Calculated properties

Crystal & Space group & Functional & Remark & Formation energy per atom [eV/atom] \\
\hline
trigonal Rb$_{2}$Sn$_{2}$PSb & P3m1 & MACE-MPA-0 (machine-learned potential) & - & -0.32 \\
orthorhombic NiZnAl & Imma & DFT-PBEsol & - & -0.32 \\
TiRhNiAl & F-43m & BEEF-vdW & - & -0.76 \\
K3RbCl4F4 & Amm2 & PET-MAD-S 1.6 (machine-learned potential) & - & -2.03 \\
Sr6SnS8 & Fm-3m & PET-MAD-S 1.6 (machine-learned potential) & - & -2.10 \\
Mg3GaN & Pm-3m & DFT-PBEsol & - & -0.41 \\
orthorhombic Ge$_{2}$SSe$_{3}$ & Pmn2$_{1}$ & DFT-PBEsol & doubtful: it includes the strain energy of another functional's geometry & -0.17 \\
triclinic Mg$_{4}$Sn$_{3}$GeSb$_{8}$ & P1 & SOGGA & - & -0.02 \\
monoclinic Nb$_{3}$VO$_{10}$ & Pm & SCAN+rVV10 & - & -2.81 \\
tetragonal LaIn$_{2}$HgSi & I4mm & DFT-r2SCAN & - & -0.31 \\
orthorhombic Ta$_{3}$W$_{4}$Ti & Pmm2 & DFT-PBEsol & - & 0.07 \\
orthorhombic MoRu$_{3}$Al$_{2}$ & Cmmm & BEEF-vdW & - & -0.48 \\